We ran DFT (PBEsol) on FePd3Pt [Cm] and found that its E_mix (ref. FePt₄ and FePd₄, both I4/m) is -8.550 meV atom⁻¹, its ν_VRH is 0.343, its longitudinal sound velocity vl (polycrystalline) is 4.835 km s⁻¹, its transverse sound velocity vt of the polycrystalline aggregate is 2.362 km s⁻¹ and its Debye temperature from elastic constants is 326.1 K.